First-principles data

Calculations on subsurface interstitial F under the Ru(0001) surface (1.7 F atoms/nm², most stable site 2.15 to 4.3 Å deep) with rev-vdW-DF2 yield a maximum host-atom displacement of 0.61 angstrom and a lattice distortion energy of the host of 3.18 eV.